First-principles data

When a (010)-oriented surface of Cs-Pd-Bi compound Cs2PdBi2 (Cmcm, no. 63) (slab thickness = 7.6 Å) is calculated with r2SCAN+D3(BJ), the ionisation energy is 2.4 eV.

We ran HSE on a (110)-oriented surface of Y-Zn-Al compound Y2ZnAl (Fm-3m, no. 225) (slab thickness = 10.0 Å) and found that its calculated bandgap is 0.0 eV.

When neutral Cu_i in ordered In0.4Ga0.6N (I-4m2, no. 119) (50-site supercell, all Δμ = 0 relative to the elemental phases) is calculated with PET-OMAD-S (machine-learned potential), the defect formation enthalpy ΔH_f is 2.8 eV.

We ran HSE on a (100)-oriented surface of Ba-Ag-Bi compound BaAg2Bi2 (P4/nmm, no. 129) (slab thickness = 4.9 Å) (remark: doubtful: it includes the strain energy of another functional's geometry) and found that its γ_surf is 0.5 J m⁻².